Calculated properties

## amorphous In-Ga-Zn-O (In:Ga:Zn = 1:1:2), O atom (bonded to 1 In and 2 Ga; to 1 In, 2 Ga and 1 Zn without the defect; 1.79 Å from the defect) at interstitial H (charge +1; as a hydroxyl; nearest metals Zn at 2.3 Å, Zn at 2.4 Å, Ga at 2.8 Å, Zn at 3.1 Å and Ga at 3.2 Å)
HSE06 on r2SCAN geometries results
remark: such values missed their lab check; a learned potential made the glass; the sign means little, as η is near 1
NQCC C_Q for ¹⁷O: -2.87 MHz

## a Ge dangling bond (backed by two Si and one Ge) with added OH near the interface of SiO2 on relaxed Si0.75Ge0.25(001), 0.9 Å into the Si0.75Ge0.25 from interface 1
HSE06 results
remark: one site in one model; the site was built around H, so may be tight; a lower structure may be missing; not checked against measurements
E_B vs. free OH radical, positive if bound, constant charge 0: 3.86 eV
E_b (positive = bound) vs. free OH radical, E_F = E_VBM of Si0.75Ge0.25: 3.86 eV
binding energy relative to an isolated OH radical (positive if bound), E_F at the middle of the Si0.75Ge0.25 gap: 3.84 eV
binding energy (positive if bound) relative to a free OH radical, Fermi level at the CBM of Si0.75Ge0.25: 3.34 eV

## theta-alumina, Mg–Mg complex (Mg_Al–Mg_Al), charge +1, spin 3/2, on the Al site with 4 O at a mean 1.77 Å and the Al site with 6 O at a mean 1.93 Å, about C1 symmetry, nucleus: O with 2 Al at 1.82 to 1.92 Å and 1 Mg at 1.93 Å, 2.97 Å from the atom with the most spin
r2SCAN on HSE06 geometries results
C_Q(¹⁷O): -8.18 MHz
spin-up minus spin-down electron count in the atom's Voronoi cell: 0.553 electrons

## amorphous Ga-Zn oxide (Ga:Zn = 1:2), O atom (bonded to 4 Zn; 2.13 Å from the defect) at an O vacancy with one H 3.9 Å away (charge -1; as H on metal; the missing O was bonded to 4 Zn; the metals nearest to the vacant site are Zn at 1.6 Å, Zn at 1.8 Å, Zn at 1.9 Å, Zn at 2.1 Å and Zn at 2.9 Å)
r2SCAN results
remark: such values missed their lab check; a learned potential made the glass; it may ionize in a larger cell; metals trap two of the electrons, and in HSE06 such forms are almost never as stable as charge +1
NQCC C_Q for ¹⁷O: 0.38 MHz
η_Q: 0.45